Simulation summary

DFT-r2SCAN run on WSb2O6 (P-1, #2) finished: effective mass of electrons = 0.82 m_e
DFT-r2SCAN run on Pd5GeSb (P4/mmm) finished: energy width ΔE of the hyperbolic window = 0.00 eV, average imaginary part of the interband relative permittivity (800–2500 nm) = 43
DFT-r2SCAN run on VFeRu3 (P-1) finished: V 3d orbital occupancy per atom = 3.8, occupied V 3d band centre relative to E_F = -2.03 eV, Fe 3d orbital occupancy per atom = 6.6, occupied Fe 3d band centre relative to E_F = -2.90 eV, Ru 4d orbital occupancy per atom = 7.3, occupied Ru 4d band centre relative to E_F = -3.02 eV
r²SCAN+U run on CaTi2O(PO4)2 (Pnma) finished: mean Bader atomic volume of calcium = 12.6 Å^3, mean Bader atomic volume of titanium = 8.5 Å^3, mean Bader atomic volume of phosphorus = 2.7 Å^3, mean Bader atomic volume of oxygen = 15.3 Å^3
DFT-r2SCAN run on intermetallic ScMgZr2 (P4mm, #99) finished: Im ε_inter at ħω = 3 eV = 12, Im ε_inter at ħω = 5 eV = 5.7
DFT-r2SCAN run on intermetallic Co2Pd2Pt3 (C2/m, #12) finished: formation energy from the elements = -0.09 eV atom⁻¹
DFT-r2SCAN run on intermetallic ScAg2Au (I-4m2, #119) finished: Im ε_inter at ħω = 0.5 eV = 59, Im ε_inter at ħω = 0.75 eV = 55, Im ε_inter at ħω = 1 eV = 38, Im ε_inter at ħω = 1.25 eV = 15, Im ε_inter at ħω = 1.5 eV = 11, Im ε_inter at ħω = 2 eV = 10
r²SCAN+U run on MgGe2VO6 (P21/c, #14) finished: stiffness matrix element C11 = 214 GPa, stiffness matrix element C12 = 93.4 GPa, stiffness matrix element C13 = 97.4 GPa, stiffness matrix element C22 = 177 GPa, stiffness matrix element C23 = 77.3 GPa, stiffness matrix element C33 = 185 GPa